Simulation summary

Q: What does PBE+rVV10L give for NaInSe2 in R-3m (+2.4% isotropic strain within the (0001) plane)?
A: The E(ε) − E(0) is 7.897 meV per atom and the half-trace of the in-plane stress tensor (compression negative) is 2.113 GPa.